Simulation summary

1. monoclinic Sr₂CaIrO₆ (P2₁/c), for T = 600 K: r²SCAN phonon frequency at which cumulative κ_lat reaches 50% of the total 55 1/cm, phonon frequency at which cumulative κ_lat reaches 90% of the total 136 1/cm
2. tetragonal KAg₂SbS₄ (I4̄2m): r²SCAN and r²SCAN+rVV10 (remark: signs depend on the cell's orientation) electro-optic tensor element r41 5.83 pm/V, electro-optic tensor element r63 4.10 pm/V
3. B20 RuGe: r²SCAN αV/3 at 1000 K 7.5 ×10⁻⁶ K⁻¹, αV/3 at 1300 K 7.5 ×10⁻⁶ K⁻¹
4. tetragonal MgBeTe₂ (I4̄2d), for T = 600 K: r²SCAN+rVV10 phonon frequency at which cumulative κ_lat reaches 50% of the total 48 1/cm, phonon frequency at which cumulative κ_lat reaches 90% of the total 99 1/cm
5. Sr3YRhO6 (R-3c), at 300 K: r²SCAN phonon thermal conductivity 6.0 W m⁻¹ K⁻¹, isotopically pure lattice thermal conductivity 6.0 W m⁻¹ K⁻¹, phonon thermal conductivity κph in grains of size 100 nm 4.4 W m⁻¹ K⁻¹, lattice thermal diffusivity αL 2.5 mm²/s, CV/V 2.42 MJ/(m³ K), heat-capacity-weighted anharmonic linewidth-to-frequency ratio in percent 1.6
6. tetragonal CdIn₂GeAs₄ (I4̄2m): r²SCAN+rVV10 average phonon wavenumber 153 1/cm, equivalent Debye temperature for the first phonon frequency moment 294 K, widest gap in the phonon density of states 16 1/cm, energy of zero-point lattice vibrations 28.5 meV per atom, cV(298 K) 0.264 J/g·K
7. cubic NaSbF₆ (Fm3̄m): r²SCAN energy above the hull (EAH) 7 meV per atom, cohesive energy 3.84 eV per atom, density ρ 2.99 g cm⁻³, DFT+SOC formation energy -2.718 eV per atom; vs measured: formation enthalpy -2060 kJ/mol (298 K)
8. monoclinic CaZr₄O₉ (C2/m), conduction electrons: HSE06 + SOC Seebeck coefficient S at T = 300 K and doping concentration 1e+18 cm⁻³ -538 μV/K, Seebeck coefficient S at T = 300 K and doping concentration 1e+19 cm⁻³ -340 μV/K, Seebeck coefficient S at T = 300 K and doping concentration 1e+20 cm⁻³ -146 μV/K, Seebeck coefficient S at T = 300 K and doping concentration 1e+21 cm⁻³ -21 μV/K
9. alpha-rhombohedral B, hole carriers: r²SCAN + SOC Seebeck coefficient S at T = 300 K and doping concentration 1e+18 cm⁻³ 386 μV/K, Seebeck coefficient S at T = 300 K and doping concentration 1e+19 cm⁻³ 198 μV/K, Seebeck coefficient S at T = 300 K and doping concentration 1e+20 cm⁻³ 64 μV/K
10. monoclinic Hf₃O₃N₂ (Cm): r²SCAN static relative permittivity 16
11. CdI2-type CoI₂: r²SCAN+U+rVV10 cV(298 K) 0.234 J/g·K
12. orthorhombic CdSnSbP (I2₁2₁2₁), hole carriers: HSE06 + SOC Seebeck coefficient S at T = 900 K and doping concentration 1e+18 cm⁻³ -65 μV/K, Seebeck coefficient S at T = 900 K and doping concentration 1e+19 cm⁻³ 305 μV/K, Seebeck coefficient S at T = 900 K and doping concentration 1e+20 cm⁻³ 214 μV/K, Seebeck coefficient S at T = 900 K and doping concentration 1e+21 cm⁻³ 98 μV/K
13. Sr5(AsO4)3Cl (P63/m): r²SCAN mean phonon frequency ⟨ω⟩ for Sr atoms 131 1/cm, mean phonon frequency ⟨ω⟩ for As atoms 331 1/cm, mean phonon frequency ⟨ω⟩ for O atoms 431 1/cm, mean phonon frequency ⟨ω⟩ for Cl atoms 146 1/cm
14. tetragonal Be(H₂PO₂)₂ (P4₁2₁2): r²SCAN+rVV10 and r²SCAN (remark: signs depend on the cell's orientation) piezoelectric constant e14 0.03 C/m2
15. cubic ErPd₃S₄ (Pm3̄n): r²SCAN superconducting gap with the 4f electrons treated as nonmagnetic 0.33 meV, relative width of the SC gap distribution (4f moments ignored) 35 %, London penetration depth in the absence of 4f moments 98 nm, SC coherence length (4f electrons treated as nonmagnetic) 110 nm, phonon-enhanced Sommerfeld coefficient 17 mJ/(K² mol of formula units), total DOS at the Fermi level (both spins) 0.58 per eV per atom
16. orthorhombic BaTe₂ (Pnma), conduction electrons: HSE06 + SOC maximum power factor per unit relaxation time (PF/τ) at 300 K 11 ×10¹⁰ W/(m K² s), maximum power factor per unit relaxation time (PF/τ) at 600 K 20 ×10¹⁰ W/(m K² s), maximum power factor per unit relaxation time (PF/τ) at 900 K 27 ×10¹⁰ W/(m K² s)
17. rhombohedral SrBi₃Fe₃TiO₁₂ (R3): r²SCAN+U and HSE06 stiffness coefficient c15 0.8 GPa
18. MgZnF4 (Pnc2), at 600 K: r²SCAN median mean free path of heat carriers 9.3 nm, median group velocity of heat-carrying phonons 3.0 km/s, median lifetime of heat-carrying phonons 2.7 ps
19. BiGaTeCl4 (I-4): r²SCAN+rVV10 computed bandgap 2.3 eV
20. monoclinic Mn₃(PO₄)₂ (P2₁/c): r²SCAN+U square root of the per-axis mean-square displacement (MSD) of Mn at 0 K 0.047 Å, square root of the per-axis mean-square displacement (MSD) of P at 0 K 0.041 Å, square root of the per-axis mean-square displacement (MSD) of O at 0 K 0.059 Å
21. Ca3P4 (Fdd2), at 300 K: r²SCAN lattice thermal conductivity along the a axis 3.6 W m⁻¹ K⁻¹, lattice contribution to the b-axis thermal conductivity 3.2 W m⁻¹ K⁻¹, phonon thermal conductivity parallel to c 3.7 W m⁻¹ K⁻¹
22. orthorhombic BaPtH₄ (Immm): r²SCAN square root of the per-axis mean-square displacement (MSD) of Ba at 298 K 0.120 Å, square root of the per-axis mean-square displacement (MSD) of Pt at 298 K 0.109 Å, square root of the per-axis mean-square displacement (MSD) of H at 298 K 0.187 Å
23. orthorhombic AgGaTeSe (I2₁2₁2₁), for T = 300 K: r²SCAN+rVV10 lattice thermal conductivity along the a axis 0.58 W m⁻¹ K⁻¹, lattice contribution to the b-axis thermal conductivity 0.64 W m⁻¹ K⁻¹, phonon thermal conductivity parallel to c 0.57 W m⁻¹ K⁻¹
24. orthorhombic Ag₂SbBS₄ (Pmn2₁): r²SCAN upper bound on the polarization switching barrier 106 meV per atom, polar well depth ΔE per atom (upper bound) 106 meV per atom, ideal polarisation reversal field (upper limit) 28.6 MV/cm, energy of the nonpolar reference structure relative to the polar phase 106 meV per atom
25. orthorhombic NbNiGe (Pnma): r²SCAN F_vib including zero-point energy at 50 K 36 meV per atom, F_vib including zero-point energy at 100 K 33 meV per atom, F_vib including zero-point energy at 200 K 18 meV per atom, F_vib including zero-point energy at 298 K -8 meV per atom, F_vib including zero-point energy at 600 K -129 meV per atom, F_vib including zero-point energy at 1000 K -349 meV per atom
26. monoclinic Ba₃TlBr (P2₁/m), for T = 300 K: r²SCAN+rVV10 median mean free path of heat carriers 8.5 nm, median group velocity of heat-carrying phonons 1.1 km/s, median lifetime of heat-carrying phonons 7.0 ps
27. rhombohedral ordered Cr₂Se₁.₅S₁.₅ (R3), for T = 300 K: r²SCAN phonon thermal conductivity 9.1 W m⁻¹ K⁻¹, isotopically pure lattice thermal conductivity 9.3 W m⁻¹ K⁻¹, phonon thermal conductivity κph in grains of size 100 nm 5.1 W m⁻¹ K⁻¹, lattice thermal diffusivity αL 4.5 mm²/s, CV/V 2.01 MJ/(m³ K), heat-capacity-weighted anharmonic linewidth-to-frequency ratio in percent 0.61
28. La2CuP2O (C2/m): r²SCAN La rms displacement from equilibrium along a, ⟨u_a²⟩^(1/2), at 298 K 0.077 Å, root-mean-square displacement of lanthanum atoms along b at 298 K 0.073 Å, rms displacement of La along c at 298 K 0.075 Å, Cu rms displacement from equilibrium along a, ⟨u_a²⟩^(1/2), at 298 K 0.087 Å, root-mean-square displacement of copper atoms along b at 298 K 0.086 Å, rms displacement of Cu along c at 298 K 0.099 Å
29. tetragonal MgInAlSe₄ (I4̄): r²SCAN+rVV10 and r²SCAN stiffness coefficient c11 50.1 GPa, stiffness coefficient c12 23.2 GPa, stiffness coefficient c13 32.2 GPa, stiffness coefficient c33 49.6 GPa, stiffness coefficient c44 28.2 GPa, stiffness coefficient c66 21.9 GPa
30. orthorhombic MoRhP (Pnma): r²SCAN room-temperature resistivity 59 μΩ cm
31. cubic perovskite CsSrF₃: r²SCAN computed bandgap 7.2 eV
32. orthorhombic BaYCuSe₃ (Cmcm), 2p core orbital of copper, reference: copper, in space group 225: r²SCAN binding energy relative to the valence band maximum 932.33 eV, chemical shift of the core level -0.37 eV, initial-state shift -1.41 eV, final-state contribution to the CLS 1.04 eV